First-principles data

Calculations on SnSi4 [I-4m2] (at the lattice parameters of GeSi4) with GGA-PBEsol yield a density of states within about 0.2 eV of the Fermi level of 0.044 states/eV per atom.
With r²SCAN, we obtain for AgPt4Y [F-43m] a density of states within about 0.2 eV of the Fermi level of 0.673 states/eV per atom.
With MGGAC, we obtain for MnZrTe4 [P-3m1] (at the lattice parameters of TiMnTe4) a density of states within about 0.2 eV of the Fermi level of 0.384 states/eV per atom, a spin polarisation near the Fermi level of 56.02 % and a largest spin moment on one atom of 3.648 μB.
With vdW-DF-cx, we obtain for PtMoSe2Te2 [P-3m1] (at the lattice parameters of HfPtSe2Te2) (remark: doubtful: the average over energy may be far from the value at the Fermi level itself, and can even change the other way) a density of states within about 0.2 eV of the Fermi level of 0.500 states/eV per atom.
Calculations on ScTaFeGe2 [C2/m] (on the lattice of ScZrFeGe2) with GAM yield a density of states within about 0.2 eV of the Fermi level of 0.629 states/eV per atom.
With optB88-vdW, we obtain for AlB2-type niobium diboride [P6/mmm] a density of states within about 0.2 eV of the Fermi level of 0.374 states/eV per atom and a mean Fermi velocity of 7.709 10⁵ m/s.
Calculations on Mo3Ti [Fm-3m] (+2% (111) biaxial strain) with r2SCAN+rVV10 yield a density of states within about 0.2 eV of the Fermi level of 0.789 states/eV per atom and a mean Fermi velocity of 5.619 10⁵ m/s.
With r²SCAN, we obtain for Ni4PtMn3 [I4/mmm] a density of states within about 0.2 eV of the Fermi level of 0.599 states/eV per atom, a spin polarisation near the Fermi level of -13.98 % and a largest spin moment on one atom of 3.684 μB.
With r²SCAN, we obtain for VMoSiC3 [P3m1] a density of states within about 0.2 eV of the Fermi level of 0.460 states/eV per atom.
With MS0, we obtain for TaNb4C5 [I4/m] (at the lattice parameters of Hf4TaC5) a density of states within about 0.2 eV of the Fermi level of 0.378 states/eV per atom.
Calculations on Zn3NiY2 [Pmm2] (at the lattice parameters of La2NiZn3) with optB86b-vdW+U+SOC yield a density of states within about 0.2 eV of the Fermi level of 0.816 states/eV per atom.
Calculations on GaFe5Ge2 [I4/mmm] with PBEsol+SOC yield a density of states within about 0.2 eV of the Fermi level of 0.568 states/eV per atom, a largest spin moment on one atom of 2.378 μB and a largest orbital moment on one atom, in size of 0.054 μB.